compound  space group  case  method  remark  conduction-band effective mass [m_e]  experiment
LaSnAlTiO6  F-43m  -  AM05  -  1.39  -
M'-LuTaO4  P2/c  +1% equibiaxial strain in (001)  PBEsol  -  1.89  -
Pb2SnTiO6 (lead tin titanium oxide)  Fm-3m  at 6 GPa  LDA  -  0.26  -
Al6Se5S  Cm  -  r2SCAN+rVV10  doubtful  0.45  -
GaAl3B2N6  P3m1  -  PBE  -  0.44  -
Li8SeS3  Pm-3m  -  PBE  -  0.40  -
SrCaSn2O6 (strontium calcium tin oxide)  P4/mmm  -  PBE  -  0.20  -
Ca2HfSnO6 (calcium hafnium tin oxide)  Pmm2  -  PBEsol  -  0.37  -
ZnSn3O4 (zinc tin oxide)  P4mm  -  LDA  -  0.53  -
Sc2InAlO6 (scandium indium aluminum oxide)  R3  +2% equibiaxial strain in (0001)  mBJ  -  0.67  -
MgZnO2  P3m1  -  LDA  -  0.24  -
Ba2PbTiO6 (barium lead titanium oxide)  Fm-3m  -  PBE  -  0.37  -
ZnSiO3  Imm2  Imm2 before geometry optimization  PBEsol  -  0.33  -
Pb2HfSnO6  P4/mmm  -  PBEsol  -  0.28  -
ZnS (zinc sulfide)  P3m1  -3% equibiaxial strain in (0001)  PBE  -  0.19  unstrained ZnS (hexagonal (C6v)): electron mass 0.28 m_e (single crystal)
Mg2HfTiO6  Fm-3m  -  LDA  -  0.28  -
Ba2TiSnO6 (barium titanium tin oxide)  Pmm2  -1.6% uniaxial deformation along [001]  r2SCAN  -  1.21  -
LaYO3 (lanthanum yttrium oxide)  P3m1  at 10 GPa  PW91  -  1.04  -
Hf3ZrSe8 (hafnium zirconium selenide)  P-1  -  LDA  -  0.44  -
WMoS4 (tungsten molybdenum sulfide)  P-6m2  +1.5% equibiaxial strain in (0001)  r2SCAN+rVV10  -  0.60  -
Sr2HfZrO6 (strontium hafnium zirconium oxide)  C2/m  -  optB88-vdW  -  0.61  -
Sc6InAlN8 (scandium indium aluminum nitride)  Pmmm  -  PBEsol  -  0.25  -
K2AgAlCl6  Fm-3m  -0.8% biaxial strain in the (001) plane  LDA  -  0.30  -
BaSrHfZrO6  Pmmm  -  r2SCAN  -  0.51  -